{"formula": "product complex of the gas-phase reaction MoO2(acac)2 + SiH(NH2)3 → MoH(O)2(acac) + Si(NH2)3(OC(CH3)(CHC(O)(CH3)))", "case": "singlet; second reactant: a molecular model of a hydride on nitride; surface modeled: silicon nitride; acac: acetylacetonate", "xc": "ωB97X-D3(BJ)", "d(Mo–O) for the bond broken by the reaction [Å]": 3.90, "Mo-O Mayer bond order (bond broken by the reaction)": 0.00, "d(Si–H) for the bond broken by the reaction [Å]": 4.26, "Si-H Mayer bond order (bond broken by the reaction)": 0.00, "Mo–H separation for the bond created by the reaction [Å]": 1.70, "Mayer bond order of the new Mo–H bond made by the reaction": 0.94}
{"formula": "transition state of the aqueous hydrolytic cleavage of Mo-O in MoO2(OH)-OMoO2OH (MoO3 model cluster)", "case": "4 further explicit waters, in pure water, hydrolysis; at this point: Mo-O breaks", "xc": "B3LYP-D4/C-PCM", "Mo–O(leaving group) distance [Å]": 3.027, "imaginary frequency magnitude [cm-1]": 50}
{"formula": "gas-phase protolysis MoHCp(CO)3 + HCOOH → MoH(HCOO)(CO)3 + CpH", "xc": "ωB97X-V", "d(Mo–O) of the new bond in the first product [Å]": 2.19, "Mayer's bond order for the new molybdenum-oxygen bond in the first-listed product": 0.83, "Hirshfeld charge of Mo in the first product [e]": 0.47}